Within RPBE, hafnium dodecaboride (HfB12) in Fm-3m is found to have a volume of 7.8 Å3/atom. Al2PdTi in Fm-3m (pressurized to 4.5 GPa) was studied in DFT (PBEsol), where its electronic density of states near the Fermi level (within about 0.2 eV) equals 1.009 states/eV per atom, its mean magnitude of the group velocity on the Fermi surface equals 2.451 10⁵ m/s and its spin polarization P close to the Fermi level equals 15.60 %. Within optB88-vdW, ReWS2Se2 in R3m is found to have a formation energy from the elements of -0.53 eV per atom. Within PET-OMat-S (machine-learned potential), FeNi5 in P-3m1 (+2.4% uniaxial strain along [0001], other dimensions held) is found to have an E_strain of 6.769 meV/atom and a uniaxial stress (tension positive) of 8.031 GPa. rock-salt nickel monohydride was studied in revPBE, where its mean magnitude of the group velocity on the Fermi surface equals 3.982 10⁵ m/s. Within DFT (PBE), Rh13V4Y6 in Im-3m is found to have a length of lattice vector a of 9.370 Å. defect chalcopyrite zinc indium selenide ((001) in-plane biaxial strain of -1%) was studied in DFT (PBE) (remark: without LO-TO splitting), where its highest phonon wavenumber at q = 0 (without LO–TO splitting) equals 205 cm⁻¹. Within DFT (r2SCAN), Mo2WN3 in P-6m2 ((11-20) in-plane biaxial strain of +1%) is found to have a volume of 10.2 Å3/atom. SnGe4SiN8 in R3m was studied in DFT (PBE), where its direction-averaged hole mass m_h (harmonic mean) equals 0.835 m_0. WMoP2Br2 in P-6m2 was studied in rev-vdW-DF2, where its volume equals 18.6 Å3/atom. Within GFN1-xTB (tight binding), TiSi4C5 in R3m is found to have an electron effective mass of 1.71 m_0. Within PET-OMAD-S (machine-learned potential), MoHfS5 in Pm (remark: without LO-TO splitting) is found to have a highest phonon wavenumber at q = 0 (without LO–TO splitting) of 408 cm⁻¹.